Calculated properties

Within r²SCAN, TbPdAs2 (P4/nmm, No. 129) is found to have a volume of 19.6 Å^3/atom.

PF3 (Cm, No. 8) was studied in r2SCAN+rVV10, where its formation energy from the elements equals -2.52 eV/atom.

the Y2Sn2O5S2(001) surface (I4/mmm, No. 139) was studied in r2SCAN+rVV10, where its surface energy equals 0.61 J m-2.

ScRh2In (Fm-3m) was studied in r²SCAN, where its formation energy from the elements equals -0.93 eV/atom.

Within r²SCAN, MgWSiN4 (R3) (no spin) is found to have a D_calc of 5.21 g/cm³ and an E_coh of 5.71 eV/atom.

Y2HfO5 (Cmcm) was studied in r²SCAN, where its r2SCAN phonon thermal conductivity in the a direction at 300 K from Boltzmann transport theory equals 11.31 W/(m·K), its b-axis κ_l at T = 300 K obtained by solving the BTE with the r²SCAN functional equals 7.32 W/(m·K), its lattice thermal conductivity κ_L in the c direction at 300 K from the phonon BTE with the r2SCAN functional equals 11.71 W/(m·K), its phonon mean free path at 50% cumulative lattice thermal conductivity at 300 K (BTE, r2SCAN) equals 54.4 nm, its isotropic average of the lattice thermal conductivity tensor at 300 K without isotopic disorder (phonon Boltzmann equation, r2SCAN meta-GGA) equals 10.13 W/(m·K) and its proportion of heat-carrying phonon scattering due to four-phonon interactions in an r2SCAN BTE calculation at 300 K equals 5.7 %.

Cu3Zn (I4/mmm, No. 139) was studied in r²SCAN, where its G equals 50 GPa and its elastic modulus (E) equals 134 GPa.

AlN (P3m1) (no spin) was studied in r²SCAN, where its D_calc equals 3.30 g/cm³ and its E_coh equals 5.76 eV/atom. Measurements on AlN (wurtzite, P63mc) find a density of 3.3 g/cm³ (298 K) and a cohesive energy of 5.8 eV per atom.

Within r2SCAN+rVV10, the K3AgAl4O8(021) surface (P212121, No. 19) (remark: perhaps lowered by a distortion) is found to have a surface energy of 1.47 J m-2.

Co4Sn3Sb6S3 (R-3, No. 148) (temperature: 300) was studied in Boltzmann equation in r2SCAN, where its isotropic average of the lattice thermal conductivity at 300 K at the r2SCAN level equals 1.67 W/(m·K), its lattice thermal conductivity along the least conductive direction at 300 K (BTE, r2SCAN) equals 1.52 W/(m·K), its max-to-min anisotropy ratio of the phonon thermal conductivity at 300 K from r²SCAN BTE calculations equals 1.29, its mean relative phonon linewidth at 300 K (r2SCAN) equals 1.5 % and its ratio of coherence conductivity κ_c to total lattice thermal conductivity κ_L at 300 K (BTE with the r2SCAN functional) equals 11.76 %.

Within r2SCAN+rVV10, the In4BiTe2(001) surface (I41/amd, No. 141) is found to have a surface energy of 0.38 J m-2.

Pb4Bi3 (P63/m, No. 176) was studied in r2SCAN+rVV10, where its compression modulus equals 47 GPa.

The (100) surface of Sc2AlSi2 (P4/mbm) was studied in GGA-PBEsol, where its workfunction equals 4.25 eV.

Within Boltzmann equation in r2SCAN+rVV10, Zn2InNS2 (Cmc21, No. 36) (temperature: 300) is found to have an average κ_lat (r2SCAN+vdW, 300 K) of 15.0 W/(m·K), a lattice thermal conductivity along the least conductive direction at 300 K (BTE, r2SCAN) of 14.11 W/(m·K), a max-to-min anisotropy ratio of the phonon thermal conductivity at 300 K from r²SCAN BTE calculations of 1.12, an average frequency-normalised phonon linewidth at 300 K (Boltzmann transport, r2SCAN) of 1.00 % and a ratio of coherence conductivity κ_c to total lattice thermal conductivity κ_L at 300 K (BTE with the r2SCAN functional) of 1.00 %.

Within r2SCAN+rVV10, the HgZn2BeSe4(110) surface (I-42m, No. 121) is found to have a surface energy of 0.51 J m-2.

Within r²SCAN, Ac4SbS3 (R-3m, No. 166) is found to have a formation energy from the elements of -2.07 eV/atom.